Computed values

Task: estimate the optB88-vdW result for a neutral Si vacancy (site 8 of 8) in SnGe5Si8 [R3m] (42-atom cell, from the pure elements) (remark: doubtful: it includes the strain energy of another functional's geometry).
Answer: formation energy E_f 2.94 eV

Task: estimate the MACE-MPA-0+D3(BJ) (machine-learned potential) result for a neutral Al vacancy (4-fold site) in Al2NP [R3m] (52-atom cell, from the pure elements).
Answer: formation energy E_f 1.81 eV

Q: What does MACE-MPA-0 (machine-learned potential) give for the neutral point defect V_Bi in PtAuBi2 [R-3m] (28-atom cell, chemical potentials of the pure elements)?
A: The formation energy E_f is 0.75 eV.

Q: What does DFT (r2SCAN) give for the neutral point defect O_i in silver(II) sulphate (AgSO4) [P-1] (36-atom cell, chemical potentials of the pure elements)?
A: The formation energy E_f is 1.57 eV.

Task: estimate the DFT (r2SCAN) result for the neutral point defect V_O (next to 1 Co and 1 Ge) in åkermanite-type Ba2CoGe2O7 (24-atom cell, chemical potentials of the pure elements).
Answer: formation energy E_f 3.96 eV

Task: estimate the r²SCAN+rVV10 result for the neutral point defect V_Ni in Mg2Rh5NiB2 [P4/mbm] (40-atom cell, chemical potentials of the pure elements).
Answer: formation energy E_f 1.32 eV

Task: estimate the DFT (r2SCAN) result for a neutral Si vacancy (site 3 of 3) in Ti4Si3Ge [P2/m] (32-atom cell, from the pure elements).
Answer: formation energy E_f 2.10 eV

Q: What does DFT (LDA) give for the neutral point defect Al_Y in Y3AlO6 [R-3] (40-atom cell, chemical potentials of the pure elements) (remark: doubtful: it includes the strain energy of another functional's geometry)?
A: The formation energy E_f is 3.34 eV.

Q: What does DFT (r2SCAN) give for the neutral point defect Ti_Te in TiPd9Te2 [P4/mmm] (24-atom cell, chemical potentials of the pure elements)?
A: The formation energy E_f is -1.58 eV.

Task: estimate the hybrid DFT (HSE06) result for a neutral Ga vacancy in Na2Ga2GeS6 [Fdd2] (44-atom cell, from the pure elements).
Answer: formation energy E_f 4.32 eV

Task: estimate the PET-OMat-S (machine-learned potential) result for the neutral point defect Ta_Nb in Ta3Nb2N5 [P-6m2] (40-atom cell, chemical potentials of the pure elements).
Answer: formation energy E_f -0.11 eV

Task: estimate the vdW-DF2 result for the neutral point defect Ag_i in Mg4Pt2Ag [R-3m] (28-atom cell, chemical potentials of the pure elements) (remark: doubtful: it includes the strain energy of another functional's geometry).
Answer: formation energy E_f 0.44 eV

Task: estimate the PET-OMat-S (machine-learned potential) result for the neutral point defect Al_In (site 2 of 3) in In3Al5N6P2 [P3m1] (64-atom cell, chemical potentials of the pure elements).
Answer: formation energy E_f -2.82 eV

Task: estimate the DFT (r2SCAN) result for the neutral point defect V_Ba (site 1 of 2) in Ba4AgGe [C2/c] (24-atom cell, chemical potentials of the pure elements) (remark: doubtful: it includes the strain energy of another functional's geometry).
Answer: formation energy E_f 0.31 eV

Task: estimate the DFT (PBEsol) result for the neutral point defect Zr_Mg in MgZrRhNi [F-43m] (32-atom cell, chemical potentials of the pure elements).
Answer: formation energy E_f -0.23 eV

Task: estimate the PET-MAD-S 1.6 (machine-learned potential) result for the neutral point defect V_Ti in ZrTi2In5 [I4/mmm] (32-atom cell, chemical potentials of the pure elements).
Answer: formation energy E_f 0.89 eV